DFT results

bare Cu(111), H2O adsorbed on a full inhibitor layer of 1,3-dimethylimidazol-2-ylidene (bound by IMe → C5H7N2* + ½ H2; 3.4 per nm²), 1.48 nm² cell by transition-state theory on rev-vdW-DF2//r2SCAN+rVV10 (remark: r2SCAN+rVV10 missed its lab check on layers' densities and losses) → Arrhenius E_des for intact molecular desorption at 250 °C 0.31 eV, 150 °C rate constant for desorption as the intact molecule, as log10(k/s⁻¹) 11.1, 250 °C rate constant for desorption as the intact molecule, as log10(k/s⁻¹) 11.9, 350 °C rate constant for desorption as the intact molecule, as log10(k/s⁻¹) 12.3, 450 °C rate constant for desorption as the intact molecule, as log10(k/s⁻¹) 12.6
a-HfO2 slab with 6.7 surface OH per nm², MoO2Cl2 adsorbed on a full inhibitor layer of bis(dimethylamino)dimethylsilane (bound by SiMe2(NMe2)2 + H* → SiC4H12N* + C2H7N; 1.7 per nm²), 1.19 nm² cell by transition-state theory on HSE06-D3(BJ)//r2SCAN+rVV10 (remark: not checked against measurements; one patch of a glass that a learned potential made; with estimated vibrations) → Arrhenius E_des for intact molecular desorption at 400 °C 1.67 eV, 250 °C rate constant for desorption as the intact molecule, as log10(k/s⁻¹) 1.8, 400 °C rate constant for desorption as the intact molecule, as log10(k/s⁻¹) 5.4, 550 °C rate constant for desorption as the intact molecule, as log10(k/s⁻¹) 7.7